{"compound": "monoclinic ordered ScTa₀.₅Nb₀.₅O₄", "space_group": "C2, no. 5", "method": "r2SCAN meta-GGA", "density [g/cm3]": 6.197, "average nearest-neighbour interatomic distance [angstrom]": 1.933, "length of lattice vector a [angstrom]": 6.800, "lattice parameter b [angstrom]": 10.58, "lattice constant c [angstrom]": 4.940, "β (conventional cell) [degrees]": 132.1}
{"compound": "trigonal GeTe₂Zn", "space_group": "P3m1, no. 156", "method": "r2SCAN+rVV10", "density [g/cm3]": 5.808, "average nearest-neighbour interatomic distance [angstrom]": 2.687, "length of lattice vector a [angstrom]": 4.252, "lattice constant c [angstrom]": 7.180, "mean radius of the first coordination shell around the tellurium site [angstrom]": 2.719}
{"compound": "cubic ordered Zn₀.₇₅Hg₀.₂₅S", "space_group": "P-43m, no. 215", "method": "r2SCAN meta-GGA", "density [g/cm3]": 5.181, "average nearest-neighbour interatomic distance [angstrom]": 2.370, "length of lattice vector a [angstrom]": 5.520, "mean separation ⟨d⟩ between zinc and its 4 closest neighbors [angstrom]": 2.348, "mean separation ⟨d⟩ between mercury and its 4 closest neighbors [angstrom]": 2.530}
{"compound": "A15 vanadium-gallium", "system": "ε_biax = +1.5% in the (001) plane", "method": "GGA-PBEsol", "density [g/cm3]": 6.954, "average nearest-neighbour interatomic distance [angstrom]": 2.382, "shortest V–neighbor distance in the first coordination shell [angstrom]": 2.293, "longest center-to-vertex distance in the V coordination polyhedron [angstrom]": 2.940, "strain perpendicular to the (001) plane [%]": -2.022, "expt.": "unstrained V3Ga (A15 (Cr3Si type), Pm-3n): density 6.6 g/cm³"}
{"compound": "MgIrGa", "space_group": "I4mm", "method": "GGA-PBEsol", "density [g/cm3]": 10.54, "average nearest-neighbour interatomic distance [angstrom]": 2.628, "length of lattice vector a [angstrom]": 3.157, "lattice constant c [angstrom]": 9.052, "⟨dNN⟩ (Ir site, 4-fold coordination) [angstrom]": 2.576}
{"compound": "MoNbAl2", "space_group": "P4/mmm", "method": "r2SCAN meta-GGA", "density [g/cm3]": 6.338, "average nearest-neighbour interatomic distance [angstrom]": 2.754, "length of lattice vector a [angstrom]": 3.895, "lattice constant c [angstrom]": 4.193, "⟨dNN⟩ (Mo site, 12-fold coordination) [angstrom]": 2.826}
{"compound": "AuAg3", "space_group": "I4/mmm", "method": "r2SCAN meta-GGA", "density [g/cm3]": 12.47, "average nearest-neighbour interatomic distance [angstrom]": 2.901, "length of lattice vector a [angstrom]": 4.103, "lattice constant c [angstrom]": 8.233, "⟨dNN⟩ (Ag site, 12-fold coordination) [angstrom]": 2.904}
{"compound": "HfZn2Sb", "space_group": "I-4m2", "method": "r2SCAN meta-GGA", "density [g/cm3]": 9.834, "average nearest-neighbour interatomic distance [angstrom]": 2.818, "length of lattice vector a [angstrom]": 3.985, "lattice constant c [angstrom]": 9.167, "⟨dNN⟩ (Hf site, 12-fold coordination) [angstrom]": 2.964}
{"compound": "tetragonal AlIn₂La", "space_group": "P4/mmm, no. 123", "method": "r2SCAN meta-GGA", "density [g/cm3]": 6.450, "average nearest-neighbour interatomic distance [angstrom]": 3.281, "length of lattice vector a [angstrom]": 4.641, "lattice constant c [angstrom]": 4.728, "⟨dNN⟩ (La site, 12-fold coordination) [angstrom]": 3.302}
{"compound": "monoclinic AgIn₂NaS₂Te₂", "space_group": "C2, no. 5", "method": "r2SCAN meta-GGA", "density [g/cm3]": 4.721, "average nearest-neighbour interatomic distance [angstrom]": 2.612, "length of lattice vector a [angstrom]": 8.817, "lattice parameter b [angstrom]": 11.65, "lattice constant c [angstrom]": 6.189, "β (conventional cell) [degrees]": 131.2}
{"compound": "tetragonal GeTaV", "space_group": "I4/mmm, no. 139", "method": "r2SCAN meta-GGA", "density [g/cm3]": 11.10, "average nearest-neighbour interatomic distance [angstrom]": 2.587, "length of lattice vector a [angstrom]": 3.609, "lattice constant c [angstrom]": 13.99, "minimum nearest-neighbour distance for V [angstrom]": 2.552}
{"compound": "monoclinic AsB₂Bi₃Ga₂", "space_group": "C2, no. 5", "method": "r2SCAN meta-GGA", "density [g/cm3]": 7.603, "average nearest-neighbour interatomic distance [angstrom]": 2.317, "length of lattice vector a [angstrom]": 12.51, "lattice parameter b [angstrom]": 5.817, "lattice constant c [angstrom]": 5.774, "β (conventional cell) [degrees]": 116.2}